DFT results

Q: What does r2SCAN give for rhombohedral Fe1 Ni2 Pd1 (R3m) (-2% uniaxial strain along [0001])?
A: The V/N is 12.1 Å3/atom.